DFT results

When unstrained O7Si2Y2 (phase not stated) is measured, the refractive index is 1.744 (at 589 nm, greatest principal value). DFT-r2SCAN predicts that beta-O$_{7}$Si$_{2}$Y$_{2}$ in C2/m (+0.75% (100) biaxial strain) has a minimum optical phonon frequency ω$_{min}$ at the Γ point (imaginary modes negative) of 112.2 cm⁻¹, an average electronic part of the relative permittivity of 3.051 and a n$_{∞}$ (orientational average) of 1.747. DFT-r2SCAN gives La3CuGe3 in Imm2 a minimum optical phonon frequency ω$_{min}$ at the Γ point (imaginary modes negative) of 54.13 cm⁻¹. DFT-HSE06 gives Li$_{2}$PtSc in P4/mmm (under 10 GPa) a DOS near E$_{F}$ (about ±0.2 eV) of 0.344 states/eV per atom and a Fermi velocity averaged over the Fermi surface of 5.770 10⁵ m/s. DFT-HSE06 gives InGaAsBi in P-4m2 (on the lattice of InGaAsSb) (remark: without LO-TO splitting) a top zone-centre optical mode of 242 cm⁻¹.